Computed values

Formula, Case, Theory, Remark, Result
C substituting for Te in free-standing monolayer GaTe, -, HSE06 hybrid DFT, not checked against measurements, formation energy when neutral (from graphite and solid Te) 4.21 eV
gas-phase dissociation SiH3(nBu)⁺ → SiH3⁺ + nBu, -, ωB97M-V//ωB97X-D3(BJ), not checked against measurements, dissociation energy at 0 K 2.13 eV
bare Cu(111), "reaction Hf(OtBu)4 → C16H35HfO4* + H* (by C-H scission; Hf(OtBu)4 = tetrakis(tert-butoxo)hafnium) at a full inhibitor layer of butylphosphonic acid (bound by BuPO3H2 → PC4H10O3* + ½ H2; 5.4 per nm²), less one molecule per cell,, 1.48 nm² cell", optB88-vdW//r2SCAN+rVV10, "not checked against measurements; a surface atom is drawn up, over an unknown barrier; from a constrained structure, not a true saddle; the inhibitors move aside, over an unknown barrier; the reference layer relaxed to a lower form", "transition-state energy (relative to the separated reactants) 2.13 eV; activation barrier (from the adsorbed state) 3.24 eV; shift of the transition-state energy by the inhibitor (inhibited less uninhibited surface, each at its best site) 1.98 eV"
TS of the ligand exchange AlF3(g) + SiH2Cl2(g) → AlClF2(g) + SiH2ClF(g), reaction path with spin multiplicity 1, ωB97X-D3(BJ), -, Al-F distance (breaking bond) 1.79 Å; Al-F Mayer bond order (breaking bond) 0.62; Si-Cl distance (breaking bond) 2.45 Å; Si-Cl Mayer bond order (breaking bond) 0.55; Al-Cl distance (forming bond) 2.19 Å; Al-Cl Mayer bond order (forming bond) 0.80